[PBEsol] Sn3PO4F3 (R3, No. 146), phosphorus-site silicon, site fraction 1/4: substitution energy = 0.68 eV